First-principles data

Y2ScAlO6 (No. 148) | DFT-r2SCAN | lowest optical phonon frequency at Γ (imaginary shown as negative) 109.3 cm^-1 | average κL at 300 K 2.532 W m⁻¹ K⁻¹ | lattice thermal conductivity κ⊥ (normal to c) at 300 K 2.661 W m⁻¹ K⁻¹ | c-axis component of the lattice thermal conductivity tensor at 300 K 2.272 W m⁻¹ K⁻¹ | mean phonon thermal conductivity κph at 300 K, excluding phonon-isotope scattering 2.532 W m⁻¹ K⁻¹